| Compound | System | Method | Remark | Electron binding energy of occupied level 15, numbered downward from the highest with degenerate levels taken together [eV] | Electron binding energy of occupied level 16, numbered downward from the highest with degenerate levels taken together [eV] | Electron binding energy of occupied level 17, numbered downward from the highest with degenerate levels taken together [eV] | Electron binding energy of occupied level 18, numbered downward from the highest with degenerate levels taken together [eV] |
|---|---|---|---|---|---|---|---|
| gaseous AsMe2(OtBu) | name: (tert-butoxy)dimethylarsine | G0W0@ωB97X-D3(BJ)//ωB97X-D3(BJ) | not checked against measurements | 22.3 | 23.2 | 24.8 | 30.2 |